First-principles data

compound  symmetry  functional  bulk modulus B [GPa]
ScTaNi4Ga2  P-6m2, hexagonal  MACE-MPA-0 (machine-learned potential)  152